Simulation summary

Cu1 Ge2 La2 Ni1 [P6̄m2] was studied in BEEF-vdW, where its electronic density of states near the Fermi level (within about 0.2 eV) equals 0.627 states/eV per atom.